Simulation summary

CoCp(CO)2 adsorbed on bare Ru(0001), coverage 0.99 per nm², intact | vdW-DF2 (remark: at best metastable, as a reacted form is lower in r2SCAN+rVV10) | length of the shortest adsorbate-to-surface C-Ru bond: 2.17 Å